Computed values

compound; space group; system; method; remark; result
CsUAuSe₃; Cmcm, #63; -; DFT (PBEsol); -; "density of states within about 0.4 eV of the Fermi level 1.018 states/eV per atom; spin polarisation near the Fermi level 99.11 %; largest spin moment on one atom 1.915 μB"
MgCd₂ZnO₄; C2/m, #12; (010)-oriented surface, 6.3 Å film; r2SCAN meta-GGA; -; ionization energy 5.04 eV
MnFe₃Ni₂; P4mm, #99; (110)-oriented surface, 4.0 Å film; PBEsol+DMFT; -; calculated band gap 0.00 eV
Ag2TlAlS4; I-4; -; MACE-MPA-0+D3(BJ) (machine-learned potential); -; "elastic constant C44 20.35 GPa; Poisson's ratio (Hill average) 0.400; longitudinal speed of sound in a polycrystal 3.759 km/s; transverse speed of sound in a polycrystal 1.532 km/s; elastic Debye temperature 181.8 K"
L10 PdCd; -; neutral vacant Pd site, 32-atom cell, Pd-rich; DFT (PBEsol); -; formation energy 1.26 eV
Hf₂ZrIrAu₂Al₃; Amm2, #38; (010)-oriented surface, 5.8 Å film; MACE-MPA-0 (machine-learned potential); -; surface energy 1.79 J/m²
ScAg2InO4; P-3m1; (10-10) surface, 11.2 Å film; DFT (PBEsol); -; calculated smallest direct gap 1.196 eV
V₂CoPd; P4/mmm, #123; (110)-oriented surface, 7.4 Å film; MS-PBEl; -; work function 4.20 eV
V5Cr; Cmmm; (100) surface, 10.4 Å film; r2SCAN+rVV10; -; work function 4.83 eV
HfNiGe₂; Pmn2₁, #31; (100)-oriented surface, 7.8 Å film; DFT (PBEsol); -; density of states within about 0.2 eV of the Fermi level 0.569 states/eV per atom
V₃Mo₈; C2/m, #12; (100)-oriented surface, 14.1 Å film; BEEF-vdW; doubtful: it includes the strain energy of another functional's geometry; surface energy 3.15 J/m²
Rh2NiInB; P4/mmm; neutral In-on-Rh antisite, 30-atom cell, from the pure elements; HSE06 hybrid DFT; doubtful: it includes the strain energy of another functional's geometry; formation energy 3.28 eV
LiC₂HO₂; P1̄, #2; (010)-oriented surface, 4.7 Å film; DFT-LDA; doubtful: it includes the strain energy of another functional's geometry; surface energy 0.33 J/m²
La₂NiCuO₆; R3̄, #148; (112̄0)-oriented surface, 8.2 Å film; r2SCAN meta-GGA; -; density of states within about 0.2 eV of the Fermi level 0.234 states/eV per atom
AcOBr; P4/nmm, #129; (100)-oriented surface, 4.3 Å film; HSE12; -; ionization energy 7.72 eV
Mg₂B; P3̄m1, #164; (112̄0)-oriented surface, 6.3 Å film; HSE06 hybrid DFT; doubtful: it includes the strain energy of another functional's geometry; surface energy 1.22 J/m²
ZrPo; P6₃/mmc, #194; (101̄0)-oriented surface, 16.3 Å film; BLYP; -; density of states within about 0.2 eV of the Fermi level 0.692 states/eV per atom
Ti₃Nb₂Ru₅; P4/mmm, #123; (101)-oriented surface, 12.0 Å film; HISS; doubtful: it includes the strain energy of another functional's geometry; surface energy 2.97 J/m²
Sr2ZnO2I2; I4/mmm; -; rVV10; -; "elastic constant C13 16.64 GPa; elastic constant C33 30.44 GPa; elastic constant C44 15.14 GPa; Poisson's ratio (Hill average) 0.248"
WC-type ZrSe; -; -; r2SCAN meta-GGA; -; volume 20.1 Å³ per atom
SrAu₂AgZn₂; P3̄m1, #164; (112̄0)-oriented surface, 4.5 Å film; DFT (PBEsol); doubtful; work function 3.90 eV
WMo₂VTe₈; P3m1, #156; -; GAM; -; largest spin moment on one atom 1.113 μB
La₂MnPt₃As₄; P4̄m2, #115; neutral vacant Pt site (4-fold site), 30-atom cell; DFT (PBEsol); not the ground state; "mean outward shift of the defect site's first shell of neighbours -0.086 Å; largest shift of a host atom 0.087 Å"
Sr₂ZnPAs; -; film with its surfaces parallel to the (100) planes, about 14 Å thick (on the ordered crystal's own axes), with Sb for the outermost P; r2SCAN meta-GGA; -; calculated band gap 0.00 eV
Sr2CuO2Cl2; I4/mmm; neutral Cl vacancy, 35-atom cell, from the pure elements; r2SCAN+D3(BJ); -; formation energy 3.46 eV
chalcostibite CuSbS₂; -; substitutional Pt impurity at the Cu site, 1 in 8; r2SCAN+D3(BJ); -; substitution energy 1.12 eV
Sr5Se4Te; I4/m; (100) surface, 9.9 Å film; HSE06 hybrid DFT; -; calculated band gap 2.99 eV
Sc4Li2Al3Ga; Amm2; -; DFT (PBEsol); -; volume 19.5 Å³ per atom
LaCoGa₆; P4/mmm, #123; substitutional In impurity at the Ga site (next to 2 Co and 3 Ga), 1 in 24; HSE06 hybrid DFT; -; substitution energy 0.46 eV
Bi₂Sb₄SeTe₈; P3m1, #156; neutral Cu interstitial, 45-atom cell, from the pure elements; DFT-LDA; -; formation energy 0.86 eV
Ga₄AlN₃P₂; C2, #5; (100)-oriented surface, 15.4 Å film; optB88-vdW; -; electron affinity 4.95 eV
MoRu₂Ni; Imm2, #44; (100)-oriented surface, 5.4 Å film; HSE06 hybrid DFT; -; work function 4.40 eV